Computed values

[r2SCAN] silicon (1 0 0) [C2/m], 10.4 Å layer with hydrogen surface passivation: electron affinity = 3.65 eV
[PBE] Sc2TiSiO7 [Cm], (010) surface, 8.7 Å film: electron affinity = 2.57 eV
[PBE+D3(BJ)] WMoSe4 [Pmma], 2D form, 4 layers thick: electron affinity = 4.00 eV
[HSE06] zirconium(IV) sulfide, neutral sulfur-site vacancy in a sheet, biaxial strain ε∥ = -0.75%, cell size 36 atoms: electron affinity = 4.97 eV
[HSEsol] baddeleyite-type TaNO (0 0 1), slab thickness = 5.1 Å: electron affinity = 4.72 eV
[rSCAN] PbBrI [R3m], 2D form, number of layers: 1 (remark: doubtful): electron affinity = 3.74 eV
[r2SCAN] SnPt2S3Se3, neutral selenium-site vacancy (site 3 of 3) in a sheet, 27 atoms/cell: electron affinity = 5.06 eV
[WC] CdI2-type hafnium diselenide, 2D form, 4 layers thick: electron affinity = 5.16 eV
[PBEsol] GeSiO4 (1 0 0) [Cmmm], slab thickness = 15.3 Å: electron affinity = 5.06 eV
[r2SCAN] silver tetrathiophosphate (1 0 0) [Pmn21], slab thickness = 3.8 Å: electron affinity = 3.42 eV
[PBE] ZrHfO4 (1 0 0) [I-4m2], slab thickness = 6.0 Å: electron affinity = 2.80 eV
[WC] In2PSb (11-20) [P3m1], slab thickness = 4.4 Å: electron affinity = 3.50 eV
[r2SCAN] chalcopyrite copper indium sulfide (1 1 0) [I-42d], slab thickness = 9.9 Å: electron affinity = 4.40 eV; vs experiment: CuInS2 (chalcopyrite, I-42d): electron affinity 4.04 eV
[WC] SnGeSi4 [Cm], (010) surface, 8.0 Å film, hydrogen-capped: electron affinity = 3.50 eV
[r2SCAN] 9R-zinc sulphide (11-20), slab thickness = 5.8 Å: electron affinity = 3.30 eV; vs experiment: ZnS (cubic, F-43m): electron affinity 3.9 eV (298 K)
[r2SCAN] aluminum monoselenide [C2/m], 2D form, 4 layers thick: electron affinity = 3.47 eV
[TPSS] Li3Sb [Fm-3m], (110) surface, 4.6 Å film: electron affinity = 2.73 eV; vs experiment: Li3Sb (hexagonal, P63/mmc): electron affinity 2.9 eV (n-type)
[HSE06@PBE] GaAl2PAs2 [Imm2], (010) surface, 12.0 Å film: electron affinity = 3.87 eV
[PBE+D3] In2Ga2P3As (11-20) [R3m], slab thickness = 10.2 Å: electron affinity = 4.14 eV
[r²SCAN+D3(BJ)] InGaSSe [R3m], sheet, 3 layers (remark: doubtful): electron affinity = 5.22 eV
[PBEsol] SiGe2N4 (0 1 0) [P21/m], slab thickness = 7.6 Å: electron affinity = 5.00 eV
[HSE06] boron nitride [P-6m2], 2D form, 3 layers thick: electron affinity = 0.83 eV; vs experiment: BN (cubic, F-43m): electron affinity -0.3 eV
[PBEsol] Al2PAs (11-20) [R3m], slab thickness = 11.8 Å: electron affinity = 4.51 eV
[BLYP] ScGe2SbSe5, sheet (remark: doubtful): electron affinity = 5.19 eV
[LDA] wurtzite MgTe [P63mc], (10-10) surface, 15.8 Å film: electron affinity = 3.87 eV
[vdW-DF-cx] Ga3NPAs (0 1 0) [Cm], slab thickness = 5.5 Å: electron affinity = 4.58 eV
[PBEsol+D3] Sb2S2BrI [Pmn21], 2D form, number of layers: 1: electron affinity = 3.96 eV
[PBE0+D3(BJ)] In3AsSb2 [Imm2], (010) surface, 20.7 Å film: electron affinity = 4.10 eV
[PBE] Ta2Mo2O11 [R-3m], 2D form, 2 layers thick: electron affinity = 5.99 eV
[PBE] MgHf2N3I [P4/mmm], (110) surface, 4.5 Å film: electron affinity = 3.55 eV
[PBE+D3(BJ)] claudetite (arsenic(III) oxide) [P21/c], 2D form, number of layers: 1: electron affinity = 1.81 eV
[r²SCAN+D3(BJ)-ATM] rutile-type silicon dioxide (0 0 1), slab thickness = 5.4 Å: electron affinity = 3.07 eV; vs experiment: SiO2 (amorphous): electron affinity 0.9 eV (298 K)